Simulation summary

According to r²SCAN+rVV10, Bi3SrRaK3S8 (space group R-3m, rhombohedral) has an average volume per atom of 28 Å³/atom. At the r²SCAN level, SnHfB (space group P-3m1, trigonal) shows an average volume per atom of 16 Å³/atom. According to r²SCAN, Ga8CoZr2 (space group P4/mmm, tetragonal) has a bulk modulus of 113 GPa. According to HSE06, Sc3BO6 (space group Pnma) has a ΔH_f of -3.4 eV/atom. According to r²SCAN, a neutral O vacancy in Li3VO4 (space group I-42m) (O-rich) has a formation energy of 5.7 eV. According to r²SCAN, Y8ThC2N4F6 (space group Cm) has a magnetic moment of 0.0 Bohr magnetons per atom. At the r²SCAN level, the (111) facet of Hf3Bi2Lu2O12 (space group P-1, triclinic) shows a γ_surf of 0.8 J/m^2. According to r²SCAN, the (0001) facet of Ta2Hf3ScBaSb3S18 (space group P321, trigonal) has an ionisation energy of 4.7 eV. At the r²SCAN+U level, Fe5Na4Ge4Si3O24 (space group P1, triclinic) shows a largest local moment of 3.99 μ_B, a volume magnetization μ_0M of 0.15 T and a lowest energy among non-FM spin configurations, referenced to FM of -70 meV per magnetic atom. At the r²SCAN+rVV10 level, the (0001) facet of HfY2O4F2 (space group P-3m1, trigonal) shows a γ_surf of 0.6 J/m^2. According to r²SCAN+rVV10, SnSbTeSeI (space group P321, trigonal) has a crystallographic density D_x of 5.64 g/cm3, a signed distance to the hull of all other phases (positive above) of 24 meV atom⁻¹ and an E_coh of 2.91 eV/atom. According to r²SCAN, Au2Hf3Zr4N6 (space group I4mm) (remark: the magnetic order is undecided) has a largest local moment of 0.40 μ_B, a volume magnetization μ_0M of 0.04 T, a Fermi-level spin polarization magnitude of 5 % and a lowest energy among non-FM spin configurations, referenced to FM of 1 meV per magnetic atom.